First-principles data

## SrLaMnTaO6 in P21, #4
r2SCAN results
bulk modulus K: 148 GPa

## K2Ni12As7 in P-6
PBEsol results
bulk modulus K: 131 GPa